Relaxed structures from a DFT study of one H2 molecule in amorphous Hf2Si2O5N2

They can include metastable forms, forms that only their symmetry keeps from distorting, and reference structures, such as a clean host or a free molecule. Many lattices were held, and may come from another functional. Learned potentials proposed many of the starting structures, and made any amorphous part.

A cell of the film with one added H2 (2 H, 20 Hf, 20 N, 50 O and 20 Si atoms), relaxed in r2SCAN+rVV10:
112
Lattice="10.6183 -0.4815 -0.1056 -0.5127 11.6139 -0.2839 -0.089 -0.2561 11.6091" pbc="T T T"
Si 7.182 9.55 -0.261
O 2.148 4.402 -0.116
O 1.27 11.419 -0.085
Hf 5.973 0.948 0.041
Hf 1.296 7.534 0.069
N 10.391 2.77 0.321
O 7.481 2.209 0.451
N 6.157 10.679 0.51
O 3.788 11.338 0.644
Si 2.944 0.675 0.903
O 4.485 3.921 0.859
Si 0.863 4.427 0.903
Si 5.575 5.133 0.933
O 8.411 9.265 0.877
O 0.559 9.155 1.086
O 0.382 5.97 1.199
O 4.326 8.804 1.389
Si 4.808 10.322 1.478
O 6.826 4.495 1.74
O 9.205 0.143 1.924
Si 7.156 2.914 1.875
O 5.059 6.334 1.868
O 2.496 7.096 2.026
Hf 9.955 1.917 2.215
O 5.843 1.992 2.233
Si 8.431 10.266 2.203
Si 4.065 7.532 2.372
N 2.727 1.224 2.476
N 1.347 4.061 2.477
Si 0.404 9.224 2.696
O 8.37 2.811 2.945
O 9.922 9.952 2.876
O 4.707 10.931 3.005
Si 2.105 2.719 3.2
O -0.305 7.792 3.179
O 7.243 9.986 3.214
Hf 1.096 6.007 3.382
N 1.75 9.865 3.461
Hf 4.636 1.409 3.707
N 0.651 1.973 3.833
N 3.577 3.177 3.982
N 4.477 7.861 3.979
O 7.809 6.809 4.142
Hf 1.487 0.131 4.25
H 7.111 4.477 4.33
Si 9.381 6.854 4.467
O 1.782 7.424 4.725
Hf 6.131 10.892 4.676
N 10.145 5.347 4.789
Hf 5.928 6.685 4.845
H 6.658 4.26 4.896
O 6.027 1.121 5.005
Hf 2.899 9.085 4.959
O 2.004 4.954 5.071
O 3.112 0.709 5.319
Si 3.41 4.122 5.365
O 9.782 7.994 5.546
O -0.188 11.284 5.522
O 8.37 -0.069 5.671
N 4.651 5.23 5.794
N 4.655 10.057 5.97
Hf 9.793 3.677 6.168
Si 9.795 0.192 6.335
O 10.19 1.741 6.377
Hf 1.427 6.472 6.495
O 3.024 3.074 6.589
N 6.164 7.614 6.621
O 1.764 9.713 6.618
Si 3.21 1.47 6.819
N 3.428 7.629 6.921
Si 4.848 8.629 6.854
Hf -0.205 9.666 7.106
O 8.148 3.695 7.17
Si 4.271 6.083 7.231
O 4.646 1.176 7.453
O 9.3 10.981 7.485
N 0.235 5.118 7.67
O 2.802 5.451 7.715
O 2.035 0.964 7.791
O 6.793 10.301 7.77
O 0.79 7.814 7.92
O 8.854 7.865 8.121
Hf 5.343 -0.4 8.379
O 5.244 5.877 8.533
O 4.729 9.061 8.486
Hf 7.019 8.467 8.651
Hf 2.501 8.968 8.667
Si 8.023 3.52 8.822
Hf 9.927 6.261 8.931
O 6.421 3.513 9.143
Hf 1.773 4.452 9.144
O 0.585 10.131 9.112
O 3.045 10.903 9.071
Hf 8.459 -0.027 9.275
N 8.859 2.135 9.363
O 8.577 4.941 9.428
O 1.021 2.64 9.627
Si 5.318 4.611 9.584
Hf 1.83 0.579 9.722
N 3.789 3.899 9.739
N 6.452 0.435 9.828
N 8.103 9.815 10.071
O 0.878 5.905 10.152
N 10.381 0.127 10.378
Si 10.195 1.827 10.362
O 2.482 8.088 10.409
O -0.411 8.037 10.602
O 6.437 8.034 10.565
Hf -0.526 10.107 10.915
O 5.798 5.269 11.017
Si 3.428 3.222 11.243
N 3.292 1.526 11.262

A cell of the film with one added H2 (2 H, 20 Hf, 20 N, 50 O and 20 Si atoms), relaxed in r2SCAN+rVV10:
112
Lattice="10.6183 -0.4815 -0.1056 -0.5127 11.6139 -0.2839 -0.089 -0.2561 11.6091" pbc="T T T"
Si 7.163 9.53 -0.201
O 2.123 4.369 -0.049
O 1.248 11.364 -0.019
Hf 5.966 0.929 0.127
Hf 1.265 7.499 0.135
N 10.37 2.727 0.408
H 8.107 6.493 0.405
O 7.463 2.205 0.55
N 6.139 10.652 0.58
O 3.772 11.314 0.707
O 4.453 3.864 0.928
O 8.411 9.282 0.927
Si 2.915 0.633 0.966
Si 0.844 4.388 0.977
Si 5.531 5.087 1.018
H 8.412 6.46 1.085
O 0.513 9.106 1.16
O 0.366 5.931 1.269
O 4.296 8.772 1.434
Si 4.784 10.286 1.535
O 6.752 4.457 1.872
O 4.999 6.298 1.928
Si 7.124 2.887 1.985
O 9.132 0.14 2.074
O 2.459 7.08 2.097
O 5.83 1.929 2.318
Hf 9.92 1.902 2.317
Si 8.393 10.236 2.288
Si 4.03 7.512 2.432
N 2.697 1.179 2.543
N 1.339 4.031 2.549
Si 0.361 9.181 2.771
O 9.89 9.921 2.948
O 8.341 2.805 3.055
O 4.68 10.878 3.068
Si 2.093 2.683 3.265
O -0.353 7.747 3.255
O 7.202 9.885 3.277
Hf 1.089 5.977 3.447
N 1.712 9.827 3.526
Hf 4.614 1.349 3.783
N 0.637 1.953 3.916
N 3.577 3.132 4.03
N 4.444 7.852 4.034
O 7.78 6.629 4.241
Hf 1.459 0.097 4.313
Si 9.354 6.782 4.55
Hf 6.097 10.818 4.741
O 1.738 7.407 4.802
N 10.164 5.301 4.881
Hf 5.898 6.687 4.918
Hf 2.864 9.055 5.026
O 6.005 1.049 5.078
O 2.051 4.949 5.11
O 3.089 0.664 5.387
Si 3.436 4.086 5.407
O 9.707 7.958 5.605
O -0.204 11.243 5.593
O 8.351 -0.154 5.708
N 4.689 5.188 5.847
N 4.612 10.023 6.048
Hf 9.756 3.628 6.243
Si 9.76 0.134 6.394
O 10.129 1.689 6.444
O 3.036 3.041 6.627
Hf 1.412 6.408 6.555
N 6.155 7.614 6.687
O 1.734 9.672 6.691
Si 3.196 1.439 6.88
Si 4.815 8.597 6.93
N 3.415 7.571 6.986
Hf -0.24 9.616 7.167
O 8.118 3.668 7.251
Si 4.263 6.027 7.294
O 4.628 1.14 7.522
O 9.267 10.936 7.549
N 0.22 5.059 7.737
O 2.796 5.383 7.764
O 6.759 10.279 7.837
O 2.015 0.956 7.858
O 0.763 7.765 7.967
O 8.829 7.826 8.19
Hf 5.317 -0.431 8.457
O 5.231 5.832 8.601
O 4.697 9.026 8.56
Hf 6.997 8.441 8.716
Hf 2.468 8.933 8.73
Si 7.999 3.489 8.903
Hf 9.907 6.222 8.992
O 3.011 10.867 9.134
O 6.4 3.473 9.229
Hf 1.751 4.411 9.211
O 0.554 10.092 9.169
Hf 8.433 -0.053 9.339
N 8.838 2.105 9.443
O 8.554 4.911 9.506
O 0.992 2.606 9.703
Si 5.295 4.569 9.662
Hf 1.801 0.541 9.783
N 3.765 3.858 9.807
N 6.43 0.407 9.909
N 8.078 9.783 10.123
O 0.858 5.871 10.213
Si 10.171 1.791 10.445
N 10.354 0.091 10.455
O 2.449 8.058 10.474
O 6.418 8.006 10.635
O -0.432 8.002 10.657
Hf 10.065 9.586 10.876
O 5.767 5.221 11.101
N 3.246 1.486 11.325
Si 3.396 3.179 11.309
